DFT results

1. Zr2WMoS8 in P3m1: RPBE density of states within about 0.4 eV of the Fermi level 0.154 states/eV per atom